Calculated properties

Sc4IrCuAl2 in R-3m, neutral Sc vacancy (next to 4 Al, 3 Cu and 1 Ir), under +0.5% of biaxial strain in the (0001) plane ({111} on the underlying cubic axes), 32-atom cell, from the pure elements
functional: DFT-PBE
formation enthalpy: 1.7 eV

InLa2Ni2 in P4/mbm, neutral indium-site vacancy (V_In), vs. pure elements, 30 atoms/cell
functional: DFT-PBEsol
formation enthalpy: 1.8 eV

ITl in I4/mmm, neutral iodine-site vacancy (V_I), (001) biaxial strain ε = +1%, 32-atom cell, I-rich limit
functional: SevenNet-0 (machine-learned potential)
formation enthalpy: 1.4 eV

C2Hf3N2Zr in Pm, neutral zirconium-site vacancy (V_Zr), vs. pure elements, 32 atoms/cell
functional: DFT-PBEsol
formation enthalpy: 5.7 eV

CGeSi4 in P3m1, neutral silicon-site vacancy (V_Si) (site 3 of 4), vs. pure elements, 24 atoms/cell
functional: DFT-r2SCAN
formation enthalpy: 2.5 eV

Mg2O6SnTi in R3, neutral tin-site vacancy (V_Sn), vs. pure elements, 40 atoms/cell
functional: DFT (LDA)
remark: doubtful: it includes the strain energy of another functional's geometry
formation enthalpy: 10.6 eV

SeTe7W4 in Cm, neutral tungsten-site vacancy (V_W) (site 2 of 4), vs. pure elements, 24 atoms/cell
functional: DFT-PBE
remark: doubtful: it includes the strain energy of another functional's geometry
formation enthalpy: 2.1 eV

Mo4P6TaW in Pmm2, neutral phosphorus-site vacancy (V_P) (site 2 of 4), vs. pure elements, 24 atoms/cell
functional: DFT-PBEsol
formation enthalpy: 3.2 eV